Simulation summary

We ran HSE06@PBE on Pt5S7Se3 in P3m1 (remark: doubtful: the k-points may have missed a band edge, or a crossing of bands) and found that its calculated direct band gap is 1.067 eV.